DFT results

formula  space group  method  result
monoclinic HfPtTe4  C2/m, no. 12  PBE+D3(BJ)  mean distance from Pt to its 6 nearest neighbours 2.747 Å; mean distance from Hf to its 6 nearest neighbours 2.855 Å
monoclinic PdPtHgTe3  C2/m, no. 12  PBEsol  mean distance from Pt to its 6 nearest neighbours 2.697 Å; mean distance from Pd to its 6 nearest neighbours 2.711 Å
orthorhombic YFeNi2Pt2  Amm2, no. 38  PBEsol  mean distance from Pt to its 6 nearest neighbours 2.540 Å